{"formula": "CsRbCdNiF6", "sg": "F-43m", "xc": "AM05", "remark": "not the ground state; doubtful: it includes the strain energy of another functional's geometry", "ΔE_f [eV per atom]": -2.21}